When a (001)-oriented surface of tetragonal Y₃Ir₄Pb₂ in I4/mmm, #139 is calculated with r2SCAN, the vacuum work function is 4.02 eV.

When a (213̄0)-oriented surface of hexagonal SnTa₄O₁₁ in P6₃22, #182 is calculated with r2SCAN, the surface energy per unit area is 1.16 J m⁻².